DFT results

Ga₄AlN₅ in I4/m, #87; PBEsol; hole mass (harmonic mean over directions): 0.573 m_e; shear modulus (Hill average): 164.0 GPa; Young's modulus (Hill average): 400.3 GPa; elastic constant C11: 416.2 GPa; elastic constant C12: 125.3 GPa
InMg₂KSe₂S₂ in Fmm2, #42; r2SCAN (remark: doubtful); hole mass (harmonic mean over directions): 1.195 m_e